{"formula": "single H substituting for one O in amorphous In–Sb oxide of composition In:Sb = 5:1", "xc": "HISS", "remark": "a learned potential made the glass; not checked against measurements; in r2SCAN it would probably ionise first at some sites", "standard deviation over sites of the lowest single-hop barrier, charge +1, from H on metal to a hydroxyl [eV]": 0.64, "standard deviation of the easiest single hop's barrier height over sites, for H hopping from metal to metal in charge state +1 [eV]": 0.67}
{"formula": "H at an interstitial site in amorphous In-Ti oxide (In:Ti = 5:1 at. ratio)", "xc": "HSE06", "remark": "a learned potential made the glass; not checked against measurements", "site-to-site standard deviation of the minimum single-hop proton migration barrier to another O, q = +1 [eV]": 0.32}
{"formula": "one Cl atom replacing one O atom in a-InGaZnO4 at a reduced density of 5.24 g/cm³", "xc": "HISS", "remark": "a learned potential made the glass; not checked against measurements; only 4 of 8 sites gave a value; a lower hop is often missed; one hop doesn't show how mobile it is; the sites that gave a value needn't be typical", "SD of the lowest hop barrier over sites, Cl hopping at charge +1 [eV]": 1.06}
{"formula": "H at an interstitial site in amorphous Ga-Sn oxide (Ga:Sn = 1:1 at. ratio)", "xc": "r2SCAN", "remark": "a learned potential made the glass; not checked against measurements; only 5 of 12 sites gave a value", "standard deviation over sites of the lowest single-hop barrier, charge -1, from H on metal to a hydroxyl [eV]": 0.30}
{"formula": "O at an interstitial site in amorphous In-Zn oxide (In:Zn = 2:1 at. ratio)", "xc": "r2SCAN", "remark": "a learned potential made the glass; not checked against measurements; it may sooner change its charge at most sites; a lower hop is often missed", "standard deviation over sites of the lowest single-hop barrier (charge -2, the spare oxide ion moves on) [eV]": 0.34, "standard deviation over sites of the lowest single-hop barrier (charge 0, the O-O bond passes to another pair of O) [eV]": 0.26}
{"formula": "single H substituting for one O in amorphous Sn–Zn oxide of composition Sn:Zn = 1:2", "xc": "HSE06 (relaxed in HSE06)", "remark": "a learned potential made the glass; not checked against measurements", "standard deviation over sites of the lowest single-hop barrier, charge +1, from H on metal to a hydroxyl [eV]": 0.21, "standard deviation of the easiest single hop's barrier height over sites, for H hopping from metal to metal in charge state +1 [eV]": 0.60}
{"formula": "substitutional Cl on the O site in amorphous In-Zn-O (In:Zn = 1:2)", "xc": "r2SCAN", "remark": "a learned potential made the glass; not checked against measurements; a lower hop is often missed; one hop doesn't show how mobile it is", "SD of the lowest hop barrier over sites, Cl hopping at charge +1 [eV]": 0.65}
{"formula": "O_i in a-In-Ga-Zn-O (In:Ga:Zn = 5:1:6)", "xc": "DD-PBE0", "remark": "a learned potential made the glass; not checked against measurements; it may sooner change its charge at some sites; a lower hop is often missed", "standard deviation over sites of the lowest single-hop barrier (charge -2, the spare oxide ion moves on) [eV]": 0.35}